r²SCAN predicts that K₃Br₂Cl in P3̄m1, No. 164 has a magnetic moment of 0.00 μB/atom.

r²SCAN gives Pd₄Sn in I4/m, No. 87 a magnetic moment of 0.00 μB/atom.

PBE gives trinickel tetrasulfide in P3̄m1, No. 164 a magnetic moment of 0.00 μB/atom.

r²SCAN gives Mo₁₂Al₃Si in Pmmm, No. 47 a magnetic moment of 0.00 μB/atom.

r²SCAN predicts that LaPd in Pnma, No. 62 has a magnetic moment of 0.00 μB/atom.

r²SCAN gives TiNbPt8 in Amm2 a magnetic moment of 0.00 μB/atom.

r²SCAN predicts that Ca₂BeGe₂O₇ in P4̄2₁m, No. 113 has a magnetic moment of 0.00 μB/atom.

r²SCAN predicts that ErAu2 in I4/mmm (remark: 4f moments left out) has a magnetic moment of 0.00 μB/atom.

PBEsol predicts that Sc2MgPo2Te2 in R-3m has a magnetic moment of 0.00 μB/atom.

r²SCAN gives Zr₂Al₃ in Fdd2, No. 43 a magnetic moment of 0.00 μB/atom.

r²SCAN predicts that CaCuN in P4₂/mmc, No. 131 has a magnetic moment of 0.00 μB/atom.

r²SCAN gives BaPd₂Ga₂ in C2/c, No. 15 a magnetic moment of 0.00 μB/atom.

HSE06+D3 gives TlPb₂O₂Br in Cmcm, No. 63 a magnetic moment of 0.00 μB/atom.

r²SCAN gives Sr₃GaN₃ in P6₃/m, No. 176 a magnetic moment of 0.00 μB/atom.

r²SCAN gives Na₃In₂(PO₄)₃ in C2/c, No. 15 a magnetic moment of 0.00 μB/atom.

r2SCAN+D4 predicts that germanium monosulfide in P2₁/c, No. 14 has a magnetic moment of 0.00 μB/atom.

r²SCAN gives Li2Al2Si3O10 in P-1 a magnetic moment of 0.00 μB/atom.

r²SCAN predicts that hexagonal Gd2O2S in P-3m1 has a magnetic moment of 0.00 μB/atom.

r²SCAN gives NaAgSc2O4 in R-3m a magnetic moment of 0.00 μB/atom.

r2SCAN+rVV10 gives Zn4B6O12S in I-43m a magnetic moment of 0.00 μB/atom.

PBEsol predicts that ordered Ni₃SnGe₀.₅Si₀.₅ in Pmm2, No. 25 has a magnetic moment of 0.00 μB/atom.

r²SCAN predicts that Ba2(BH4)P in R3m has a magnetic moment of 0.00 μB/atom.

r2SCAN+rVV10 predicts that RbKS in Pnma, No. 62 has a magnetic moment of 0.00 μB/atom.

PBE predicts that LiBeSi in P6₃/mmc, No. 194 has a magnetic moment of 0.00 μB/atom.